[r²SCAN] YSc3O6 [P2_1/m, no. 11]: ion-clamped dielectric constant = 4.51, wavenumber of the lowest optical phonon at the Γ point = 93 cm-1, highest zone-centre phonon wavenumber with the longitudinal-optical (LO) correction = 718 cm-1
[HSE] SrSO4 [P2_1/c, no. 14]: ion-clamped dielectric constant = 2.58, wavenumber of the lowest optical phonon at the Γ point = 50 cm-1, highest zone-centre phonon wavenumber with the longitudinal-optical (LO) correction = 1278 cm-1
[HSE] CaYAlGeO6 [Pc]: ion-clamped dielectric constant = 3.69, wavenumber of the lowest optical phonon at the Γ point = 137 cm-1, highest zone-centre phonon wavenumber with the longitudinal-optical (LO) correction = 784 cm-1
[r²SCAN] Na2SrO2 [P-3m1, no. 164]: ion-clamped dielectric constant = 3.10, wavenumber of the lowest optical phonon at the Γ point = 138 cm-1, highest zone-centre phonon wavenumber with the longitudinal-optical (LO) correction = 477 cm-1
[HSE] LiCa7V4O12 [P3m1, no. 156]: ion-clamped dielectric constant = 4.00, wavenumber of the lowest optical phonon at the Γ point = 154 cm-1, highest zone-centre phonon wavenumber with the longitudinal-optical (LO) correction = 606 cm-1
[r2SCAN+U] Li4Be3V3O12Cl [P-43n]: ion-clamped dielectric constant = 3.05, wavenumber of the lowest optical phonon at the Γ point = 105 cm-1, highest zone-centre phonon wavenumber with the longitudinal-optical (LO) correction = 960 cm-1
[r²SCAN] Sr2LaTaO6 [Pc]: ion-clamped dielectric constant = 4.03, wavenumber of the lowest optical phonon at the Γ point = 63 cm-1, highest zone-centre phonon wavenumber with the longitudinal-optical (LO) correction = 742 cm-1
[r²SCAN] AcTaO4 [C2/c, no. 15]: ion-clamped dielectric constant = 4.07, wavenumber of the lowest optical phonon at the Γ point = 82 cm-1, highest zone-centre phonon wavenumber with the longitudinal-optical (LO) correction = 817 cm-1
[HSE] NdTbGaAlO6 [P-1, no. 2]: ion-clamped dielectric constant = 3.99, wavenumber of the lowest optical phonon at the Γ point = 94 cm-1, highest zone-centre phonon wavenumber with the longitudinal-optical (LO) correction = 723 cm-1
[r2SCAN+U] Tl2WO4 [P-1, no. 2]: ion-clamped dielectric constant = 5.05, wavenumber of the lowest optical phonon at the Γ point = 33 cm-1, highest zone-centre phonon wavenumber with the longitudinal-optical (LO) correction = 861 cm-1
[r²SCAN] ordered CaHf0.5Zr0.5O3 [R3, no. 146]: ion-clamped dielectric constant = 4.07, wavenumber of the lowest optical phonon at the Γ point = 170 cm-1, highest zone-centre phonon wavenumber with the longitudinal-optical (LO) correction = 784 cm-1
[r²SCAN] pyrochlore Lu2Ge2O7: ion-clamped dielectric constant = 4.10, wavenumber of the lowest optical phonon at the Γ point = 52 cm-1, highest zone-centre phonon wavenumber with the longitudinal-optical (LO) correction = 783 cm-1
[r²SCAN] orthorhombic Y2TiO5 [Pnma]: ion-clamped dielectric constant = 4.13, wavenumber of the lowest optical phonon at the Γ point = 87 cm-1, highest zone-centre phonon wavenumber with the longitudinal-optical (LO) correction = 884 cm-1
[r²SCAN] wolframite-type ScTaO4 [P2/c, no. 13]: ion-clamped dielectric constant = 4.66, wavenumber of the lowest optical phonon at the Γ point = 116 cm-1, highest zone-centre phonon wavenumber with the longitudinal-optical (LO) correction = 835 cm-1
[HSE] SmAlO3 perovskite: ion-clamped dielectric constant = 3.92, wavenumber of the lowest optical phonon at the Γ point = 90 cm-1, highest zone-centre phonon wavenumber with the longitudinal-optical (LO) correction = 759 cm-1
[r²SCAN] ThZr2O6 [C2/m]: ion-clamped dielectric constant = 4.16, wavenumber of the lowest optical phonon at the Γ point = 105 cm-1, highest zone-centre phonon wavenumber with the longitudinal-optical (LO) correction = 741 cm-1